Computed values

| Formula | Space group | System | Functional | Remark | Result |
|---|---|---|---|---|---|
| Ba3HfTi2O9 | Amm2 | -2.25% biaxial strain in the (010) plane | DFT-PBEsol | - | orientationally averaged effective hole mass (harmonic average) 1.227 m0; strain energy E_s 15.32 meV per atom; mean in-plane stress σ_∥ (positive = tensile) -8.244 GPa |
| Hf4ZrS9Te | P3m1 | - | r2SCAN+D3(BJ) | - | electronic density of states near the Fermi level (within about 0.4 eV) 0.173 states/eV per atom |
| ScAl5As5Se | P1 | - | r2SCAN+SOC | doubtful: it includes the strain energy of another functional's geometry | formation energy per atom -0.5 eV per atom |
| La4Pt2Pd2As3P | C2 | - | SevenNet-l3i5 (machine-learned potential) | - | max. Γ phonon freq. (computed cell) 263.8 cm-1; energy relative to the ordered Imm2 structure -5.768 meV per atom |
| Ni3N | P6322 | +3% biaxial strain in the (10-10) plane | DFT-PBEsol | - | electronic density of states near the Fermi level (within about 0.2 eV) 0.620 states/eV per atom; strain energy E_s 15.81 meV per atom; mean in-plane stress σ_∥ (positive = tensile) 8.682 GPa |
| TaSi3CGe3 | P3m1 | - | PET-OMAD-S (machine-learned potential) | - | lowest zone-centre optic mode frequency (negative when imaginary) 51.10 cm-1 |
| Rh2Al3 | P-3m1 | - | DFT (LDA) | doubtful: it includes the strain energy of another functional's geometry | E − E(I4/mmm) 46.91 meV per atom |
| CoCu | Pmma | pressure: 20 GPa | DFT-PBEsol | - | K_0 290 GPa |
| Rh2B3 | P63/mmc | - | hybrid DFT (HSE06) | - | calculated E_gap 0.0 eV |
| Nb4Al3 | P6/mmm | - | DFT (r2SCAN) | - | formation energy per atom -0.3 eV per atom |
| TiLi | P4/nmm | - | PET-MAD-S 1.6 (machine-learned potential) | - | K_0 32 GPa |
| Co3Ir4 | I4/mmm | - | MACE-MPA-0 (machine-learned potential) | - | V/N 13 Å³/atom |
| B2PAs | R3m | - | GW (G₀W₀@PBEsol) | - | calculated smallest direct gap 3.625 eV |
| LuNi4Ga2Al | R-3m | - | hybrid DFT (HSE06) | - | V/N 14 Å³/atom |
| Ga2Mg5Bi | I4/mmm | - | PET-OMAD-S (machine-learned potential) | - | V/N 22 Å³/atom |
| Hf2ZrSiC4 | P3m1 | ordered P3m1 structure with 30% unlike-atom pairs | DFT (r2SCAN) | - | formation energy per atom -0.3 eV per atom |
| Hf2TaGe2 | P4/mbm | - | PET-OMat-S (machine-learned potential) | - | K_0 154 GPa |
| Pt3Mn4 | R3 | at 15 GPa | DFT-PBEsol | not the ground state; doubtful: the cells may be in different spin or electronic states, so their differences needn't come from the stated change | net spin moment 0.0 μB/atom |
| C4H4N8O2 | P21/c | under uniaxial strain of +1.2% in the [001] direction | HSE06+D3 | - | calculated smallest direct gap 3.612 eV; strain energy E_s -0.017 meV per atom; uniaxial tensile stress (negative in compression) 0.005 GPa |
| Mg2SnSiAs4 | I-4 | -1% biaxial strain parallel to (100) | GLLB-SC | doubtful | CBM effective mass 0.16 m0 |
| Mo6C5 | C2/m | with the lattice vectors of Nb6C5 | hybrid DFT (HSE06) | - | electronic density of states near the Fermi level (within about 0.4 eV) 0.468 states/eV per atom |
| TaNb4 | C2/m | - | DFT (r2SCAN) | - | V/N 18 Å³/atom |
| Y2Ru3Cu | R-3m | +2.4% biaxial strain parallel to (0001) | DFT-PBEsol | - | electronic density of states near the Fermi level (within about 0.2 eV) 1.130 states/eV per atom; strain energy E_s 17.96 meV per atom; mean in-plane stress σ_∥ (positive = tensile) 6.738 GPa |
| Fe2CoNiB4 | Amm2 | -0.5% biaxial strain parallel to (010) | DFT-PBEsol | - | net spin moment 0.2 μB/atom |